Simulation summary

## (NO2)BrF6 [P1]
BSE on r2SCAN results
linear dichroism of the N K edge: 22.093 Mb
depth of the N K edge's first peak under the conduction band by the Bethe-Salpeter equation: 6.9 eV

## HfNb$_4$C$_3$N$_2$ [#166]
time-dependent LDA results
main peak of electron energy loss by TDDFT: 24.2 eV

## BaTl$_3$ [#194]
r²SCAN results
resistivity at 300 K: 62 μΩ cm

## KSbCl$_2$F$_2$ [#15]
r2SCAN+rVV10 results
magnetic moment: 0.0 μB/atom